Simulation summary

Formula  Symmetry  Case  experimental value  Method  Remark  Result
Zr4Ir4FeCoNi2Al4  I-42m, no. 121  -  -  DFT-LDA  -  magnetic moment 0.06 Bohr magnetons per atom
HfVSe2Te2  Cm, no. 8  -  -  MS-PBEl  -  degree of spin polarisation around E_F 48.93 %; highest spin moment of any atom 1.612 Bohr magnetons
TiAg6Al5  Cmmm, no. 65  +1.5% (001) biaxial strain  -  r²SCAN  -  average volume per atom 16.5 Å^3/atom
TiVCrN3  P3m1, no. 156  -  -  MACE-MPA-0 (machine-learned potential)  -  wavenumber of the lowest-lying optical phonon at the Brillouin zone centre (negative if imaginary) 114.1 cm⁻¹
Fe3In2Si4  Cmcm, no. 63  -  -  HISS  -  average volume per atom 13.3 Å^3/atom
FeCoNi5  R3m, no. 160  -  -  r²SCAN  -  density of electronic states g(E) within roughly 0.2 eV on either side of the Fermi level 0.963 states/eV per atom; degree of spin polarisation around E_F -71.11 %; highest spin moment of any atom 2.824 Bohr magnetons
ordered Sr2Al2.5Ga0.5  Amm2, no. 38  -  -  r²SCAN  -  density of electronic states g(E) within roughly 0.2 eV on either side of the Fermi level 0.544 states/eV per atom; Voigt–Reuss–Hill shear modulus 25.93 GPa; E_Hill 63.07 GPa; Poisson's ratio from the Hill-averaged bulk and shear moduli 0.216; polycrystalline P-wave velocity 4.829 km s⁻¹; S-wave velocity of the polycrystalline material 2.906 km s⁻¹
GdCo2Ge2  I4/mmm, no. 139  -  a = 3.996, c = 10.096 Å (CeAl2Ga2 type)  GGA-PBEsol  not the ground state  density ρ 9.053 g/cm3; nearest-neighbor distance averaged over all atoms 2.458 angstrom; a-axis lattice constant 3.917 angstrom; c 10.05 angstrom; ⟨d⟩ from the Gd site to its 16 NNs 3.121 angstrom